PBEsol predicts that the (101̄1) facet of Co₂Fe₅ in R3̄m, rhombohedral (10.1 Å film) has an electronic density of states near the Fermi level (within about 0.2 eV) of 0.706 states/eV per atom, a spin polarisation near the Fermi level of -38.60 % and a largest on-site spin moment of 2.876 μB.
LDA gives the (101̄0) facet of Zn₃PdY₃Si₂ in P6̄2m, hexagonal (5.9 Å film) an electronic density of states near the Fermi level (within about 0.2 eV) of 0.601 states/eV per atom.